Crystal; Space group; Case; Method; Remark; Dissociation barrier of adsorbed CO2 (r2SCAN) [eV]; Final-state energy for CO2 dissociation onto adjacent sites (r2SCAN) [eV]
tetragonal Ho2MgGe2 (holmium magnesium germanide); No. 127; (1 0 0) surface; r2SCAN meta-GGA; on (100), nearest to Mg; 0.22; -3.12